1. CdI2-type MgCl2, p-type transport: r2SCAN with spin–orbit coupling maximum PF/τ at 300 K 9.4 ×10¹⁰ W/(m K² s), maximum PF/τ at 600 K 22 ×10¹⁰ W/(m K² s), maximum PF/τ at 900 K 39 ×10¹⁰ W/(m K² s)